| crystal | symmetry | method | modulus of rigidity [GPa] | E [GPa] | Poisson coefficient | density ρ [g/cm3] | bulk modulus (K) [GPa] | Ranganathan–Ostoja-Starzewski anisotropy index |
|---|---|---|---|---|---|---|---|---|
| triclinic NaFe2(HPO4)(PO4) | P-1 | r2SCAN+U | 14.1 | 37.8 | 0.34 | 2.94 | 35.4 | 1.8 |